Calculated properties

Compound & System & Theory & Remark & Gibbs energy barrier at 25 °C (largest rise from the reactants or any minimum reached first) [kJ/mol] \\
\hline
the aqueous oxidation of the Si-H bond of Si(SiH3)F2-H (a cluster model of silicon) by HO2⁻ & 3 further explicit waters, etchant at 1 mol/L, an alternative to the lowest path found, multistep oxidation & PBE0-D3(BJ)/SMD//B3LYP-D4 & this method missed its lab check; rough, as a constrained structure stands in for a saddle & 51.0 \\